{"formula": "polar orthorhombic (Pca21) HfO₂ with Sr on 3.12% of the cation sites and W on 3.12% of the cation sites", "case": "stress-free, one quasi-random Hf30SrWO64 cell, single domain, axis 1 the long one and 3 along the polarization as counted from fluorite", "xc": "r²SCAN", "remark": "not checked against measurements", "C11 [GPa]": 327, "C22 [GPa]": 394, "C33 [GPa]": 383, "C23 [GPa]": 127, "C13 [GPa]": 93, "C12 [GPa]": 126}
{"formula": "polar orthorhombic (Pca21) Hf₀.₅Zr₀.₅O₂ with Sc on 6.25% of the cation sites and P on 6.25% of the cation sites", "case": "stress-free, one quasi-random Hf14Zr14Sc2P2O64 cell, single domain, axis 1 the long one and 3 along the polarization as counted from fluorite", "xc": "PBEsol", "remark": "not checked against measurements; linear only in small strains", "C11 [GPa]": 328, "C22 [GPa]": 335, "C33 [GPa]": 331, "C23 [GPa]": 130, "C13 [GPa]": 108, "C12 [GPa]": 135}
{"formula": "Sr-doped polar orthorhombic (Pca2_1) Hf₀.₅Zr₀.₅O₂ with Sr on 3.12% of cation sites, compensating vacancies on 1.56% and uncompensated vacancies on 1.56% of the O sites", "case": "stress-free, one quasi-random Zr16Hf15SrO62 cell, single domain, axis 1 the long one and 3 along the polarization as counted from fluorite", "xc": "r²SCAN+rVV10", "remark": "not checked against measurements", "C11 [GPa]": 360, "C22 [GPa]": 386, "C33 [GPa]": 382, "C23 [GPa]": 132, "C13 [GPa]": 118, "C12 [GPa]": 146}
{"formula": "polar orthorhombic (Pca21) HfO2 with Al on 6.25% of the cation sites and H on 3.12% of the anion sites", "case": "stress-free, one quasi-random Hf30Al2O62H2 cell, single domain, axis 1 the long one and 3 along the polarization as counted from fluorite", "xc": "HSE06", "remark": "not checked against measurements", "C11 [GPa]": 344, "C22 [GPa]": 401, "C33 [GPa]": 390, "C23 [GPa]": 129, "C13 [GPa]": 97, "C12 [GPa]": 132}
{"formula": "wurtzite-type ZnO with cadmium substituted on 8.33% of the cation sites", "case": "(0001) film at -2% biaxial strain, one quasi-random Zn44Cd4O48 cell, single domain", "xc": "PBEsol", "remark": "not checked against measurements; the gap is narrow, which makes responses unsure", "C11 [GPa]": 196, "C12 [GPa]": 128, "C13 [GPa]": 118, "C33 [GPa]": 243, "C44 [GPa]": 30}
{"formula": "polar orthorhombic (Pca21) ZrO₂ with La on 9.38% of the cation sites and V on 9.38% of the cation sites", "case": "stress-free, one quasi-random Zr26La3V3O64 cell, single domain, axis 1 the long one and 3 along the polarization as counted from fluorite", "xc": "PBEsol", "remark": "not checked against measurements; the polar phase is strongly distorted", "C11 [GPa]": 198, "C22 [GPa]": 284, "C33 [GPa]": 319, "C23 [GPa]": 114, "C13 [GPa]": 77, "C12 [GPa]": 73}
{"formula": "polar orthorhombic (Pca21) HfO₂ with Y on 12.5% of the cation sites and compensating vacancies on 3.12% of the O sites", "case": "(111) film at -2% biaxial strain, one quasi-random Hf28Y4O62 cell, single domain, axis 1 the long one and 3 along the polarization as counted from fluorite", "xc": "r²SCAN+rVV10", "remark": "not checked against measurements", "C11 [GPa]": 396, "C22 [GPa]": 409, "C33 [GPa]": 410, "C23 [GPa]": 147, "C13 [GPa]": 142, "C12 [GPa]": 169}
{"formula": "polar orthorhombic (Pca21) HfO₂ with Si on 3.12% of the cation sites and Ce on 3.12% of the cation sites", "case": "stress-free, one quasi-random Hf30SiCeO64 cell, single domain, axis 1 the long one and 3 along the polarization as counted from fluorite", "xc": "r²SCAN+rVV10", "remark": "not checked against measurements", "C11 [GPa]": 354, "C22 [GPa]": 401, "C33 [GPa]": 398, "C23 [GPa]": 137, "C13 [GPa]": 109, "C12 [GPa]": 138}
{"formula": "polar orthorhombic (Pca21) HfO₂ with Mg on 6.25% of the cation sites and W on 6.25% of the cation sites", "case": "stress-free, one quasi-random Hf28Mg2W2O64 cell, single domain, axis 1 the long one and 3 along the polarization as counted from fluorite", "xc": "PBEsol", "remark": "not checked against measurements", "C11 [GPa]": 346, "C22 [GPa]": 375, "C33 [GPa]": 370, "C23 [GPa]": 122, "C13 [GPa]": 101, "C12 [GPa]": 134}
{"formula": "cation–anion codoped Pca2₁ HfO₂ (Al on 3.12% of cation sites, H on 1.56% of anion sites)", "case": "stress-free, one quasi-random Hf31AlO63H cell, single domain, axis 1 the long one and 3 along the polarization as counted from fluorite", "xc": "PBEsol", "remark": "not checked against measurements", "C11 [GPa]": 375, "C22 [GPa]": 388, "C33 [GPa]": 379, "C23 [GPa]": 128, "C13 [GPa]": 114, "C12 [GPa]": 146}
{"formula": "wurtzite GaN with Mg on 16.7% of the cation sites and Sn on 16.7% of the cation sites", "case": "stress-free, one quasi-random Ga32Mg8Sn8N48 cell, single domain", "xc": "PBEsol", "remark": "not checked against measurements", "C11 [GPa]": 285, "C12 [GPa]": 115, "C13 [GPa]": 89, "C33 [GPa]": 297, "C44 [GPa]": 75}
{"formula": "cation–anion codoped Pca2₁ Hf₀.₅Zr₀.₅O₂ (Al on 6.25% of cation sites, Cl on 3.12% of anion sites)", "case": "stress-free, one quasi-random Hf15Zr15Al2O62Cl2 cell, single domain, axis 1 the long one and 3 along the polarization as counted from fluorite", "xc": "LDA", "remark": "not checked against measurements", "C11 [GPa]": 346, "C22 [GPa]": 381, "C33 [GPa]": 372, "C23 [GPa]": 127, "C13 [GPa]": 101, "C12 [GPa]": 138}